Calculated properties

At the r²SCAN level, Sc2TaN3 (No. 62) shows an elongation of the equilibrium morphology of 1, a flatness of the equilibrium crystal habit of 1.093, a weighted surface energy of the Wulff shape of 1.49 J/m^2, an E_f of a 5 nm nanoparticle of -1.740 eV atom⁻¹ and a Wulff shape sphericity Ψ of 0.81.

At the r2SCAN+rVV10 level, Ba3Lu4O9 (No. 146) shows an elongation of the equilibrium morphology of 1.035 and a Wulff shape sphericity Ψ of 0.92.